r²SCAN gives Al2AuCu3 (C2/m, no. 12) an imaginary part of the interband dielectric function at 0.5 eV of 85, an imaginary part of the interband dielectric function at 0.75 eV of 67, an imaginary part of the interband dielectric function at 1 eV of 35, an imaginary part of the interband dielectric function at 1.25 eV of 23, an imaginary part of the interband dielectric function at 1.5 eV of 21 and an imaginary part of the interband dielectric function at 2 eV of 18. r²SCAN predicts that Al2ZnMgBa (Imm2, no. 44) has an imaginary part of the interband dielectric function at 0.5 eV of 32, an imaginary part of the interband dielectric function at 0.75 eV of 22, an imaginary part of the interband dielectric function at 1 eV of 18, an imaginary part of the interband dielectric function at 1.25 eV of 23, an imaginary part of the interband dielectric function at 1.5 eV of 20 and an imaginary part of the interband dielectric function at 2 eV of 23. r²SCAN predicts that PtNb2Zr2 (I4/mmm, no. 139) has an imaginary part of the interband dielectric function at 0.5 eV of 88, an imaginary part of the interband dielectric function at 0.75 eV of 57, an imaginary part of the interband dielectric function at 1 eV of 57, an imaginary part of the interband dielectric function at 1.25 eV of 36, an imaginary part of the interband dielectric function at 1.5 eV of 30 and an imaginary part of the interband dielectric function at 2 eV of 28. r²SCAN predicts that Zn2Au4La3 (C2/m, no. 12) has an imaginary part of the interband dielectric function at 3 eV of 6.3 and an imaginary part of the interband dielectric function at 5 eV of 7.0. r²SCAN predicts that Ir3VHf4 (I4/mmm, no. 139) has an imaginary part of the interband dielectric function at 3 eV of 15 and an imaginary part of the interband dielectric function at 5 eV of 12. r²SCAN gives BiGa2In8 (C2/m, no. 12) an imaginary part of the interband dielectric function at 0.5 eV of 239, an imaginary part of the interband dielectric function at 0.75 eV of 140, an imaginary part of the interband dielectric function at 1 eV of 80, an imaginary part of the interband dielectric function at 1.25 eV of 54, an imaginary part of the interband dielectric function at 1.5 eV of 38 and an imaginary part of the interband dielectric function at 2 eV of 21. r²SCAN predicts that Ba2CuGa3Al4 (P-4m2) has an imaginary part of the interband dielectric function at 3 eV of 18 and an imaginary part of the interband dielectric function at 5 eV of 6.1. r²SCAN predicts that Pt6Cu5P (C2/m) has an imaginary part of the interband dielectric function at 0.5 eV of 54, an imaginary part of the interband dielectric function at 0.75 eV of 38, an imaginary part of the interband dielectric function at 1 eV of 31, an imaginary part of the interband dielectric function at 1.25 eV of 27, an imaginary part of the interband dielectric function at 1.5 eV of 25 and an imaginary part of the interband dielectric function at 2 eV of 23. r²SCAN predicts that VNb2B2 (P4/mbm, no. 127) has an imaginary part of the interband dielectric function at 0.5 eV of 45, an imaginary part of the interband dielectric function at 0.75 eV of 44, an imaginary part of the interband dielectric function at 1 eV of 42, an imaginary part of the interband dielectric function at 1.25 eV of 33, an imaginary part of the interband dielectric function at 1.5 eV of 28 and an imaginary part of the interband dielectric function at 2 eV of 25. r²SCAN predicts that Pd6Ge2Si (P-62m, no. 189) has an imaginary part of the interband dielectric function at 3 eV of 13 and an imaginary part of the interband dielectric function at 5 eV of 7.8. r²SCAN predicts that Ir3Rh3V2 (Pm, no. 6) has an imaginary part of the interband dielectric function at 0.5 eV of 54, an imaginary part of the interband dielectric function at 0.75 eV of 44, an imaginary part of the interband dielectric function at 1 eV of 38, an imaginary part of the interband dielectric function at 1.25 eV of 48, an imaginary part of the interband dielectric function at 1.5 eV of 55 and an imaginary part of the interband dielectric function at 2 eV of 60. r²SCAN predicts that PdSr2Ba2 (P4/mmm, no. 123) has an imaginary part of the interband dielectric function at 3 eV of 5.6 and an imaginary part of the interband dielectric function at 5 eV of 1.8.